Computed values

| Formula | System | Method | Remark | Result |
|---|---|---|---|---|
| amorphous Si3N4 with surface densities of 4.3 NH2 and 4.3 NH per nm² | benzoic acid adsorbed, 1.16 nm² cell, gas at 10 Pa | transition-state theory on r²SCAN+rVV10 | not checked against measurements; one patch of a glass that a learned potential made; the slab has a lower form | log10 of the equilibrium fractional coverage by the intact molecule, ignoring reactions (250 °C) -3.1 |
| bare Mo(110) | reaction FC6H4NH2 → C6H5FN* + H* (by C-H scission), 1.12 nm² cell | r²SCAN+rVV10 | this method missed its lab check on barriers | activation barrier (from the adsorbed state) 0.93 eV; transition-state energy (relative to the separated reactants) -2.35 eV |